Calculated properties

c-ZrO2 (111) slab in vacuum (Fm-3m, 5 cation layers), 2 H2O adsorbed on each surface per 45 Å² cell; PBEsol on r2SCAN+rVV10 geometries (remark: not checked against measurements); bulk energy of the parent phase with respect to monoclinic P21/c bulk 143.3 meV per cation
a free-standing (101) film of 3 cation layers cut from tetragonal (P42/nmc) HfO2, indexed on a 3.6 × 3.6 × 5.2 Å cell, with 4 × (O replaced by 2 F) on each face per 45 Å² cell; HSE06 on r2SCAN+rVV10 geometries (remark: not checked against measurements); bulk energy of the parent phase with respect to monoclinic P21/c bulk 154.7 meV per cation
free-standing (011) slab of polar orthorhombic (Pca21) Hf0.5Zr0.5O2 with 8 cation layers, 1 OH⁻ attached to the positive polar surface and 1 H⁺ to the negative one per 75 Å², 1×2 in-plane supercell, polar c axis, Hf planes alternating with Zr planes; LDA on r2SCAN+rVV10 geometries (remark: not checked against measurements); bulk energy of the parent phase with respect to monoclinic P21/c bulk 43.3 meV per cation